Relaxed structures from a DFT study of interstitial O near the interface of Al2O3 on GaN(0001)

They can include metastable forms and reference structures, such as a clean host or a free molecule. Learned potentials proposed many of the starting structures, and made any amorphous part.

A periodic cell (Al52Ga75H4N75O80, charge -1, net moment 1 μB), relaxed in HSE06:
286
Lattice="11.4785 0 0 -0.4415 11.47 0 -0.3313 -0.3754 23.6772" pbc="T T T"
N 2.552 4.019 0.029
N 8.76 2.465 0.132
N 10.97 4.791 0.127
N 7.884 5.509 0.068
N 0.807 10.087 0.061
N 6.554 0.177 0.241
N 0.351 1.693 0.19
N 4.777 6.284 0.225
N 6.984 8.563 0.169
N 3.915 9.367 0.211
N 1.702 7.069 0.263
N 10.066 7.83 0.295
N 9.168 10.897 0.291
Ga 5.171 1.49 0.66
Ga 2.18 2.215 0.657
Ga 7.37 3.748 0.675
Ga 4.316 4.477 0.741
Ga 2.56 10.646 0.73
Ga 10.497 3.018 0.77
Ga 1.25 5.24 0.776
Ga 9.6 6.005 0.807
Ga 6.583 6.761 0.793
Ga 3.492 7.581 0.839
Ga 0.358 8.357 0.84
Ga 5.682 9.834 0.829
Ga 10.981 11.345 0.794
Ga 8.313 0.738 0.852
Ga 8.708 9.088 0.884
N 5.194 1.45 2.661
N 2.122 2.213 2.652
N 10.512 2.98 2.725
N 7.404 3.737 2.681
N 4.313 4.497 2.713
N 1.24 5.268 2.732
N 2.55 10.634 2.705
N 10.962 11.382 2.741
N 8.296 0.699 2.782
N 9.625 6.021 2.761
N 6.544 6.796 2.753
N 3.444 7.571 2.774
N 0.363 8.335 2.776
N 8.735 9.097 2.811
N 5.658 9.862 2.769
Ga 3.437 0.949 3.328
Ga 0.368 1.706 3.346
Ga 5.646 3.223 3.325
Ga 2.555 3.981 3.349
Ga 6.513 0.194 3.363
Ga 8.735 2.492 3.366
Ga 10.956 4.756 3.38
Ga 7.852 5.504 3.363
Ga 4.771 6.278 3.356
Ga 1.68 7.045 3.392
Ga 10.067 7.809 3.391
Ga 6.967 8.578 3.408
Ga 3.875 9.368 3.369
Ga 0.805 10.12 3.394
Ga 9.188 10.891 3.394
N 6.517 0.188 5.315
N 3.423 0.943 5.294
N 0.349 1.697 5.309
N 8.74 2.475 5.325
N 5.642 3.23 5.29
N 2.539 3.988 5.313
N 10.945 4.754 5.337
N 7.85 5.521 5.317
N 4.76 6.294 5.313
N 1.665 7.044 5.342
N 10.063 7.811 5.341
N 3.868 9.362 5.323
N 0.786 10.109 5.34
N 9.185 10.884 5.344
N 6.968 8.593 5.352
Ga 5.184 1.454 5.939
Ga 7.404 3.742 5.947
Ga 4.313 4.504 5.919
Ga 6.53 6.799 5.95
Ga 3.433 7.571 5.949
Ga 11.392 -0.08 5.981
Ga 8.287 0.685 5.955
Ga 2.104 2.206 5.965
Ga 10.509 2.967 5.968
Ga 1.225 5.264 5.984
Ga 9.613 6.027 5.963
Ga 0.345 8.324 5.982
Ga 8.747 9.094 5.972
Ga 5.634 9.875 5.955
Ga 2.545 10.635 5.964
N -0.082 -0.095 7.936
N 8.284 0.671 7.908
N 5.166 1.457 7.887
N 2.087 2.205 7.926
N 10.508 2.955 7.929
N 7.402 3.745 7.896
N 4.302 4.517 7.862
N 9.601 6.024 7.913
N 6.532 6.817 7.896
N 3.42 7.576 7.901
N 0.34 8.313 7.934
N 8.758 9.089 7.921
N 5.625 9.886 7.902
N 2.527 10.632 7.912
N 1.208 5.265 7.954
Ga 6.5 0.208 8.549
Ga 8.725 2.457 8.527
Ga 5.62 3.241 8.497
Ga 2.561 3.985 8.534
Ga 4.76 6.3 8.49
Ga 6.97 8.621 8.513
Ga 3.857 9.368 8.534
Ga 3.413 0.935 8.57
Ga 0.336 1.671 8.614
Ga 10.896 4.75 8.572
Ga 7.837 5.532 8.554
Ga 1.668 7.06 8.574
Ga 10.06 7.789 8.587
Ga 0.785 10.084 8.6
Ga 9.186 10.878 8.565
N 5.604 3.266 10.421
N 4.769 6.319 10.415
N 6.973 8.674 10.444
N 6.464 0.258 10.496
N 3.38 0.93 10.52
N 8.714 2.461 10.459
N 2.58 3.986 10.491
N 10.859 4.744 10.541
N 7.803 5.538 10.515
N 10.06 7.753 10.541
N 3.841 9.382 10.473
N 9.201 10.88 10.507
N 0.319 1.635 10.604
N 1.684 7.036 10.557
N 0.794 10.017 10.556
Ga 7.365 3.724 11.039
Ga 1.204 5.223 10.999
Ga 8.265 0.674 11.147
Ga 10.446 2.929 11.129
Ga 4.35 4.56 11.084
Ga 6.502 6.876 11.065
Ga 3.478 7.593 11.078
Ga 8.759 9.107 11.095
Ga 5.616 9.931 11.062
Ga 5.121 1.534 11.161
Ga 2.099 2.218 11.171
Ga 2.522 10.619 11.197
Ga 9.523 6.019 11.281
Ga 0.327 8.244 11.266
Ga -0.527 11.263 11.27
H 8.316 0.614 12.68
O 1.051 5.042 12.824
O 6.588 7.383 12.827
O 4.729 1.975 12.919
O 7.249 3.383 12.854
O 4.682 4.773 12.95
O 3.881 7.527 12.874
O 9.06 8.944 12.92
O 5.32 10.007 12.878
O 1.802 2.473 12.99
O -0.258 10.651 13.039
O 10.328 3.018 13.051
O 9.034 6.119 13.144
O 2.529 10.84 13.079
O 0.214 7.85 13.174
Al 8.144 7.651 13.675
Al 5.539 3.311 13.765
Al 0.455 3.59 13.751
Al 5.305 8.384 13.803
Al 8.644 2.909 13.872
Al 3.994 6.108 13.922
Al 4.122 10.868 13.944
Al 0.795 6.365 13.958
Al 10.552 9.2 14.074
Al 1.066 11.178 14.276
Al 2.806 2.401 14.474
O 8.528 1.309 14.678
O -0.308 5.199 14.837
O 2.4 6.221 14.753
O 6.963 8.607 14.846
Al 9.338 5.718 14.95
O 5.393 0.506 15.018
O 0.255 0.861 14.956
O 5.077 6.875 15.042
O 4.246 9.405 14.963
O 4.091 3.514 15.067
O 9.641 7.617 15.11
O 2.925 0.765 15.197
O 6.624 2.977 15.202
O 8.928 4.006 15.169
O 0.657 9.7 15.249
O 9.4 10.252 15.197
Al 10.026 0.519 15.283
O 1.321 3.153 15.279
Al 6.913 1.167 15.562
O 7.505 5.937 15.665
Al 7.944 9.625 15.941
Al 6.489 7.319 16.122
Al 7.418 4.215 16.282
Al 0.522 1.958 16.452
Al 2.382 6.522 16.508
O 7.161 11.07 16.493
Al 4.357 0.873 16.562
O 10.217 1.503 16.725
Al -0.141 4.999 16.665
Al 4.046 9.155 16.651
Al 4.256 3.918 16.809
O 2.533 8.257 16.808
O 9.729 5.779 16.933
O 0.72 6.457 16.898
Al 0.961 9.207 16.916
Al 9.628 7.58 17.055
O 7.969 8.261 17.077
O 6.066 1.435 17.189
O 5.314 8.061 17.339
O 5.882 4.482 17.367
O 3.242 5.289 17.404
O 3.947 10.736 17.448
O 1.409 0.808 17.504
O 3.684 2.368 17.465
O 0.112 3.467 17.493
O 10.76 8.905 17.453
O 8.465 3.806 17.756
Al 7.061 0.327 18.022
Al 9.458 2.407 18.004
O 1.53 9.85 18.535
O 8.439 1.09 18.695
Al 9.097 5.307 18.7
O 9.703 7.154 18.968
Al 5.091 7.697 19.061
Al 10.302 9.348 19.132
Al 1.505 0.033 19.223
Al 5.917 4.641 19.182
O 5.899 10.744 19.223
Al 3.276 2.376 19.267
O 1.461 1.795 19.404
Al 0.395 3.298 19.406
O 10.763 4.912 19.402
Al 2.958 5.474 19.388
O 4.697 6.031 19.416
O 1.671 6.717 19.435
O 3.74 8.792 19.429
O 8.691 10.088 19.385
Al 4.095 10.612 19.358
O -0.656 11.045 19.373
O 10.385 2.244 19.491
O 2.226 3.918 19.487
O 3.502 0.548 19.625
Al 9.821 0.515 19.688
O 4.902 3.288 19.742
O 7.557 5.186 19.716
Al 1.919 8.481 19.684
Al -0.189 6.63 19.783
Al 7.12 9.688 19.881
O 6.506 8.098 19.953
O 0.079 8.489 20.115
O 1.182 11.107 21.172
O 0.519 3.593 21.341
O 9.305 0.628 21.426
O 6.758 2.088 21.394
O 3.056 5.271 21.38
O 4.017 10.58 21.36
O 3.417 2.31 21.465
O 10.774 6.297 21.535
O 2.04 8.604 21.505
Al 3.189 0.43 21.613
Al 5.286 2.972 21.571
O 8.964 3.868 21.612
O 5.831 4.807 21.601
Al 7.618 5.143 21.659
O 8.032 6.929 21.74
O 7.244 9.765 21.65
Al 2.246 3.713 21.756
O 4.857 7.656 21.78
O 10.032 9.258 21.788
Al 0.485 9.571 21.788
Al 8.371 2.144 21.92
Al 10.617 4.51 21.905
Al 6.645 8.077 21.903
Al 4.513 5.924 22.048
Al 3.663 8.988 22.03
Al 9.649 7.518 22.141
Al 8.773 10.475 22.146
H -0.006 1.303 22.847
H 6.254 -0.236 22.899
H 1.391 6.73 22.922
N 3.115 0.528 23.627
N 5.272 2.875 23.66

A periodic cell (Al52Ga75H4N75O80, charge -2), relaxed in HSE06:
286
Lattice="11.4785 0 0 -0.4415 11.47 0 -0.3313 -0.3754 23.6772" pbc="T T T"
N 5.613 3.257 -0.002
N 2.556 4.024 0.037
N 8.763 2.47 0.133
N 10.974 4.793 0.122
N 7.89 5.512 0.072
N 0.81 10.089 0.058
N 6.56 0.181 0.244
N 0.358 1.696 0.188
N 4.785 6.285 0.228
N 6.995 8.562 0.172
N 3.923 9.368 0.209
N 1.708 7.071 0.261
N 10.076 7.829 0.285
N 9.173 10.897 0.29
Ga 5.178 1.496 0.661
Ga 2.189 2.217 0.652
Ga 7.375 3.753 0.674
Ga 4.321 4.479 0.74
Ga 2.566 10.652 0.715
Ga 8.32 0.74 0.847
Ga 10.503 3.02 0.761
Ga 1.254 5.243 0.77
Ga 9.607 6.008 0.799
Ga 6.59 6.762 0.791
Ga 3.499 7.585 0.831
Ga 0.366 8.363 0.829
Ga 5.689 9.835 0.821
Ga 10.989 11.346 0.784
Ga 8.719 9.086 0.875
N 5.202 1.453 2.667
N 2.127 2.217 2.654
N 10.518 2.982 2.722
N 7.411 3.74 2.686
N 4.319 4.5 2.718
N 1.244 5.271 2.731
N 2.556 10.637 2.702
N 10.968 11.386 2.737
N 8.303 0.701 2.781
N 9.631 6.024 2.759
N 6.55 6.798 2.755
N 3.45 7.574 2.772
N 0.369 8.337 2.772
N 8.743 9.098 2.807
N 5.665 9.864 2.767
Ga 3.443 0.951 3.323
Ga 0.374 1.709 3.341
Ga 5.652 3.227 3.324
Ga 2.56 3.984 3.346
Ga 6.52 0.196 3.359
Ga 8.742 2.495 3.362
Ga 10.962 4.759 3.376
Ga 7.86 5.508 3.361
Ga 4.777 6.281 3.353
Ga 1.686 7.048 3.386
Ga 10.075 7.81 3.385
Ga 6.974 8.58 3.402
Ga 3.881 9.371 3.362
Ga 0.813 10.122 3.386
Ga 9.195 10.893 3.387
N 6.522 0.19 5.314
N 3.429 0.947 5.292
N 0.354 1.701 5.307
N 8.746 2.478 5.324
N 5.648 3.234 5.292
N 2.544 3.991 5.313
N 10.951 4.756 5.336
N 7.857 5.524 5.317
N 4.766 6.297 5.313
N 1.671 7.045 5.338
N 10.07 7.812 5.337
N 6.974 8.595 5.348
N 3.874 9.363 5.319
N 0.791 10.111 5.336
N 9.19 10.886 5.34
Ga 5.19 1.457 5.937
Ga 7.41 3.745 5.946
Ga 4.317 4.508 5.919
Ga 6.536 6.802 5.949
Ga 3.437 7.573 5.947
Ga -0.081 -0.077 5.976
Ga 8.293 0.688 5.951
Ga 2.109 2.21 5.963
Ga 10.515 2.97 5.969
Ga 1.23 5.266 5.984
Ga 9.619 6.029 5.963
Ga 0.352 8.325 5.976
Ga 8.753 9.095 5.966
Ga 5.64 9.877 5.952
Ga 2.552 10.638 5.958
N -0.077 -0.091 7.93
N 8.287 0.674 7.904
N 5.171 1.461 7.885
N 2.091 2.21 7.924
N 10.513 2.96 7.93
N 7.407 3.749 7.896
N 4.305 4.521 7.863
N 9.608 6.025 7.913
N 6.537 6.819 7.895
N 3.424 7.577 7.899
N 0.346 8.311 7.927
N 8.763 9.088 7.914
N 5.631 9.887 7.899
N 2.537 10.636 7.905
N 1.213 5.266 7.954
Ga 6.502 0.21 8.547
Ga 8.73 2.46 8.528
Ga 5.624 3.247 8.498
Ga 2.564 3.989 8.543
Ga 4.764 6.303 8.494
Ga 6.975 8.623 8.513
Ga 3.862 9.368 8.532
Ga 3.417 0.94 8.569
Ga 0.342 1.675 8.614
Ga 10.903 4.754 8.582
Ga 7.844 5.536 8.557
Ga 1.673 7.06 8.58
Ga 10.067 7.791 8.587
Ga 0.792 10.083 8.585
Ga 9.189 10.878 8.555
N 5.607 3.276 10.418
N 4.773 6.322 10.417
N 6.978 8.677 10.442
N 6.465 0.259 10.493
N 3.384 0.938 10.516
N 8.718 2.463 10.46
N 2.583 3.99 10.498
N 7.812 5.543 10.516
N 10.067 7.753 10.537
N 3.847 9.379 10.469
N 0.804 10.014 10.531
N 9.199 10.877 10.491
N 0.324 1.64 10.602
N 10.866 4.748 10.55
N 1.688 7.033 10.56
Ga 7.369 3.73 11.038
Ga 1.208 5.224 11.03
Ga 8.27 0.672 11.141
Ga 10.451 2.933 11.14
Ga 4.352 4.566 11.101
Ga 6.506 6.878 11.067
Ga 3.48 7.592 11.09
Ga 8.765 9.105 11.099
Ga 5.619 9.931 11.068
Ga 5.126 1.542 11.161
Ga 2.103 2.224 11.188
Ga 2.526 10.62 11.18
Ga -0.525 11.26 11.238
Ga 9.53 6.024 11.297
Ga 0.332 8.248 11.271
H 8.322 0.596 12.672
O 6.593 7.385 12.823
O 4.737 2.003 12.905
O 7.246 3.405 12.851
O 1.064 5.028 12.855
O 3.867 7.52 12.886
O 9.069 8.923 12.913
O 5.313 9.995 12.88
O 1.802 2.483 13.005
O 10.316 3.028 13.05
O 4.662 4.793 12.962
O -0.261 10.619 12.974
O 2.527 10.843 13.053
O 9.041 6.111 13.159
O 0.22 7.83 13.161
Al 8.148 7.644 13.68
Al 5.529 3.332 13.771
Al 0.44 3.569 13.803
Al 5.305 8.37 13.815
Al 8.632 2.921 13.872
Al 4.105 10.848 13.949
Al 3.956 6.116 13.965
Al 0.787 6.357 13.982
Al 10.576 9.188 14.086
Al 1.035 11.191 14.207
Al 2.79 2.413 14.501
O 8.502 1.313 14.658
O 0.189 0.888 14.815
O 2.368 6.266 14.815
O 6.975 8.599 14.849
O -0.297 5.162 14.859
O 5.378 0.506 15.001
Al 9.348 5.716 14.985
O 5.092 6.873 15.035
O 4.239 9.392 14.966
O 4.077 3.538 15.068
O 9.703 7.609 15.114
Al 9.991 0.5 15.229
O 2.914 0.768 15.169
O 6.619 2.979 15.194
O 8.935 3.995 15.178
O 0.616 9.748 15.194
O 9.375 10.238 15.156
O 1.305 3.086 15.34
Al 6.897 1.162 15.556
O 7.506 5.926 15.658
Al 7.947 9.622 15.957
Al 6.503 7.317 16.127
Al 7.421 4.202 16.291
Al 0.543 1.711 16.457
O 7.149 11.071 16.488
Al 4.349 0.867 16.552
Al 2.295 6.612 16.589
O 10.214 1.358 16.733
Al -0.159 4.886 16.692
Al 3.989 9.135 16.655
Al 4.222 3.941 16.816
O 9.722 5.769 16.925
O 2.45 8.341 16.863
O 0.684 6.316 17.04
Al 0.861 9.843 16.984
Al 9.724 7.606 17.054
O 8.015 8.242 17.064
O 6.044 1.434 17.178
O 1.23 0.227 17.276
O 5.316 8.066 17.33
O 3.627 2.363 17.435
O 5.875 4.47 17.361
O 3.246 5.341 17.408
O 3.92 10.737 17.432
O 0.007 3.311 17.498
O 10.775 9.017 17.477
O 8.487 3.776 17.747
Al 7.059 0.343 18.023
Al 9.555 2.404 17.978
O 8.44 1.111 18.683
Al 9.108 5.297 18.675
O 1.611 9.91 18.706
O 9.742 7.169 18.945
Al 5.107 7.696 19.051
Al 1.442 0.075 19.195
Al 5.922 4.639 19.171
Al 10.282 9.331 19.172
O 5.875 10.751 19.207
Al 3.249 2.376 19.258
Al 4.052 10.609 19.337
O 1.49 1.797 19.383
Al 0.414 3.238 19.432
O 10.769 4.89 19.382
Al 2.976 5.477 19.372
O 4.719 6.031 19.423
O 8.663 10.091 19.396
O 10.384 2.214 19.533
O 2.223 3.934 19.484
O 1.7 6.713 19.467
O 3.771 8.775 19.457
O -0.682 11.028 19.481
Al 9.785 0.506 19.699
O 3.58 0.606 19.656
O 4.892 3.301 19.727
O 7.566 5.185 19.699
Al -0.156 6.614 19.746
Al 1.933 8.473 19.686
Al 7.087 9.707 19.888
O 6.517 8.099 19.954
O 0.083 8.473 20.129
O 1.625 -0.317 21.225
O 9.268 0.624 21.439
O 6.748 2.099 21.399
O 0.526 3.589 21.355
O 3.07 5.269 21.39
O 4.017 10.581 21.369
O 3.439 2.337 21.504
O 10.776 6.283 21.513
O 2.043 8.607 21.516
Al 3.203 0.449 21.59
Al 5.273 2.977 21.556
O 8.963 3.869 21.614
O 5.842 4.807 21.602
Al 7.625 5.143 21.643
O 8.041 6.926 21.737
O 7.224 9.77 21.66
Al 2.255 3.718 21.753
O 4.87 7.654 21.794
O 10.021 9.256 21.782
Al 0.499 9.595 21.764
Al 8.363 2.147 21.916
Al 10.62 4.508 21.892
Al 6.652 8.074 21.897
Al 4.524 5.924 22.046
Al 3.669 8.989 22.018
Al 9.666 7.513 22.123
Al 8.763 10.468 22.142
H 0.013 1.301 22.845
H 6.253 -0.233 22.901
H 1.399 6.736 22.919
N 3.128 0.537 23.64

A periodic cell (Al52Ga75H4N75O80, charge -2), relaxed in HSE06:
286
Lattice="11.4785 0 0 -0.4415 11.47 0 -0.3313 -0.3754 23.6772" pbc="T T T"
N 3.455 0.894 -0.001
N 5.609 3.234 0.012
N 8.764 2.438 0.122
N 2.544 4.003 0.074
N 10.978 4.767 0.097
N 7.89 5.485 0.068
N 0.801 10.083 0.076
N 6.557 0.16 0.242
N 0.356 1.677 0.201
N 4.779 6.253 0.216
N 7.002 8.536 0.168
N 3.93 9.351 0.205
N 1.706 7.055 0.271
N 10.083 7.805 0.28
N 9.172 10.864 0.286
Ga 5.179 1.476 0.679
Ga 2.179 2.194 0.687
Ga 7.38 3.725 0.666
Ga 2.567 10.627 0.727
Ga 8.322 0.714 0.842
Ga 10.497 3.002 0.752
Ga 4.321 4.459 0.755
Ga 1.238 5.233 0.778
Ga 9.611 5.982 0.783
Ga 6.587 6.737 0.781
Ga 3.503 7.566 0.826
Ga 0.366 8.351 0.834
Ga 5.695 9.811 0.816
Ga 10.979 11.333 0.795
Ga 8.722 9.056 0.875
N 5.199 1.443 2.68
N 2.123 2.208 2.676
N 10.515 2.976 2.719
N 7.409 3.728 2.684
N 4.315 4.491 2.729
N 1.237 5.267 2.738
N 6.545 6.789 2.748
N 2.553 10.627 2.712
N 10.962 11.38 2.747
N 8.301 0.689 2.779
N 9.63 6.015 2.751
N 3.448 7.566 2.771
N 0.366 8.333 2.778
N 8.742 9.087 2.808
N 5.664 9.856 2.765
Ga 3.441 0.942 3.336
Ga 5.651 3.219 3.33
Ga 6.519 0.186 3.363
Ga 0.364 1.704 3.35
Ga 8.74 2.486 3.358
Ga 2.555 3.981 3.354
Ga 10.955 4.752 3.377
Ga 7.857 5.5 3.351
Ga 4.774 6.276 3.355
Ga 1.683 7.045 3.389
Ga 10.073 7.801 3.385
Ga 6.971 8.572 3.399
Ga 3.881 9.364 3.364
Ga 0.808 10.119 3.393
Ga 9.191 10.883 3.391
N 6.518 0.194 5.318
N 3.424 0.95 5.304
N 0.349 1.707 5.316
N 8.742 2.482 5.322
N 5.642 3.236 5.297
N 2.539 3.997 5.319
N 10.945 4.761 5.337
N 7.852 5.53 5.309
N 4.761 6.303 5.314
N 1.666 7.055 5.344
N 10.064 7.819 5.339
N 6.968 8.601 5.348
N 3.867 9.372 5.323
N 0.786 10.121 5.345
N 9.186 10.893 5.344
Ga 5.185 1.46 5.948
Ga 7.407 3.752 5.939
Ga 4.312 4.514 5.921
Ga 6.532 6.807 5.944
Ga 3.435 7.583 5.947
Ga 11.392 -0.068 5.987
Ga 8.288 0.694 5.952
Ga 2.105 2.216 5.968
Ga 10.509 2.977 5.971
Ga 1.225 5.273 5.984
Ga 9.612 6.036 5.958
Ga 0.345 8.338 5.98
Ga 8.746 9.104 5.967
Ga 5.633 9.882 5.956
Ga 2.545 10.645 5.973
N -0.085 -0.065 7.946
N 8.281 0.694 7.904
N 5.163 1.473 7.898
N 2.088 2.227 7.928
N 10.508 2.979 7.932
N 7.402 3.767 7.886
N 4.298 4.538 7.865
N 9.597 6.046 7.906
N 6.532 6.836 7.889
N 3.422 7.602 7.898
N 0.336 8.344 7.934
N 8.754 9.115 7.917
N 5.619 9.904 7.904
N 2.523 10.657 7.924
N 1.209 5.285 7.956
Ga 8.721 2.481 8.522
Ga 5.623 3.265 8.494
Ga 2.561 4.001 8.547
Ga 4.76 6.323 8.49
Ga 6.967 8.639 8.51
Ga 3.85 9.392 8.547
Ga 6.502 0.224 8.551
Ga 3.406 0.962 8.593
Ga 0.343 1.704 8.625
Ga 10.893 4.778 8.572
Ga 7.834 5.552 8.553
Ga 1.669 7.088 8.559
Ga 10.053 7.813 8.577
Ga 0.78 10.115 8.613
Ga 9.18 10.906 8.567
N 5.609 3.301 10.41
N 4.768 6.351 10.411
N 6.97 8.699 10.437
N 6.476 0.272 10.498
N 3.368 0.974 10.547
N 8.709 2.496 10.45
N 2.577 4.012 10.506
N 10.856 4.789 10.539
N 7.798 5.565 10.507
N 1.681 7.083 10.529
N 10.046 7.788 10.523
N 3.826 9.417 10.49
N 9.189 10.925 10.51
N 0.33 1.694 10.613
N 0.777 10.07 10.576
Ga 1.207 5.274 10.975
Ga 5.14 1.56 11.147
Ga 10.44 2.974 11.116
Ga 7.363 3.757 11.054
Ga 4.352 4.59 11.087
Ga 6.502 6.901 11.073
Ga 3.471 7.617 11.084
Ga 8.753 9.143 11.086
Ga 5.613 9.946 11.065
Ga 8.265 0.719 11.156
Ga 0.315 8.283 11.23
Ga 2.509 10.666 11.233
Ga -0.1 -0.129 11.271
Ga 2.099 2.266 11.258
Ga 9.508 6.059 11.29
H 8.337 0.745 12.702
O 1.105 5.16 12.798
O 6.593 7.429 12.823
O 4.835 1.958 12.89
O 7.26 3.415 12.867
O 4.663 4.792 12.941
O 3.852 7.506 12.877
O 9.057 9.012 12.909
O 5.312 9.985 12.881
O 10.31 3.075 13.023
O 1.737 2.554 13.094
O 8.996 6.168 13.123
O 0.186 7.947 13.117
O -0.327 10.887 13.069
O 2.511 10.921 13.119
Al 0.387 3.756 13.722
Al 8.156 7.706 13.687
Al 5.514 3.322 13.756
Al 5.286 8.352 13.813
Al 8.651 2.896 13.866
Al 0.778 6.482 13.924
Al 4.123 10.833 13.926
Al 3.925 6.094 13.961
Al 10.545 9.32 14.039
Al 1.451 -0.118 14.319
Al 2.583 2.618 14.698
O -0.39 5.33 14.704
O 8.553 1.361 14.822
O 2.336 6.36 14.815
O 6.938 8.618 14.868
O 5.337 0.48 15.023
O 4.021 3.649 15.049
Al 9.302 5.744 14.97
O 5.07 6.859 15.021
O 4.184 9.368 14.956
O 8.925 4.006 15.147
O 9.594 7.637 15.102
O 0.584 9.755 15.097
O 0.22 1.009 15.189
O 6.563 2.962 15.212
O 9.358 10.263 15.2
O 2.809 0.946 15.266
O 1.2 3.582 15.321
Al 10.006 0.511 15.438
Al 6.863 1.152 15.61
O 7.468 5.914 15.658
Al 7.92 9.622 15.991
Al 6.47 7.307 16.122
Al 7.42 4.19 16.27
Al -0.016 4.659 16.42
Al 4.301 0.857 16.529
O 7.1 11.06 16.542
Al 2.254 6.554 16.607
Al 3.937 9.117 16.646
Al 4.269 3.989 16.789
Al 0.858 9.578 16.837
O 9.727 5.719 16.881
O 2.325 8.348 16.883
Al 0.49 1.361 17.049
Al 9.657 7.527 17.04
O 10.171 0.969 17.134
O 0.699 6.086 17.059
O 7.969 8.225 17.088
O 5.976 1.408 17.204
O 1.313 -0.212 17.344
O 5.238 8.019 17.325
O 3.635 2.408 17.364
O -0.225 3.193 17.434
O 5.893 4.467 17.371
O 3.278 5.346 17.428
O 3.831 10.712 17.41
O 10.809 8.869 17.466
O 8.445 3.711 17.723
Al 6.95 0.311 18.093
Al 9.473 2.341 18.052
Al 9.13 5.232 18.612
O 8.294 1.106 18.822
O 1.278 1.71 18.788
O 9.723 7.096 18.938
Al 3.286 2.375 19.133
Al 5.126 7.605 19.057
O 1.938 9.923 19.113
Al 5.945 4.577 19.185
Al 10.265 9.248 19.158
O 5.74 10.66 19.21
Al 1.485 -0.026 19.264
Al 3.768 10.493 19.334
Al 0.333 3.205 19.374
O 2.19 3.799 19.439
O 10.744 4.803 19.433
Al 2.977 5.369 19.391
O 8.634 10.044 19.353
O 4.732 5.942 19.455
O 1.693 6.6 19.502
O -0.67 10.932 19.501
O 10.335 2.151 19.598
O 3.794 8.582 19.574
Al 9.75 0.41 19.664
O 3.425 0.666 19.654
O 4.875 3.243 19.716
O 7.59 5.121 19.691
Al -0.168 6.543 19.723
Al 1.955 8.336 19.818
O 6.54 8.035 19.943
Al 7.031 9.677 19.859
O 0.098 8.401 20.073
O 1.536 -0.22 21.302
O 0.544 3.487 21.332
O 3.89 10.56 21.339
O 9.264 0.555 21.431
O 6.73 2.046 21.419
O 3.078 5.175 21.371
O 10.791 6.236 21.506
O 3.431 2.308 21.57
Al 5.261 2.931 21.575
O 8.962 3.814 21.616
O 5.851 4.749 21.593
Al 7.64 5.096 21.626
O 1.989 8.554 21.62
O 7.217 9.728 21.638
Al 3.162 0.455 21.657
O 8.055 6.881 21.735
Al 2.248 3.659 21.825
Al 10.628 4.447 21.843
O 4.881 7.609 21.821
O 10.035 9.214 21.759
Al 0.482 9.618 21.787
Al 8.363 2.087 21.89
Al 6.664 8.029 21.884
Al 4.53 5.874 22.026
Al 3.66 8.947 22.005
Al 9.683 7.465 22.115
Al 8.757 10.416 22.137
H 6.256 -0.237 22.9
H 0.026 1.271 22.858
H 1.385 6.734 22.93
